DFT results

At the r2SCAN meta-GGA level, a (001)-oriented surface of WNi8 (I4/mmm, No. 139) (7.1 Å thick film) shows a surface energy of 2.8 J/m².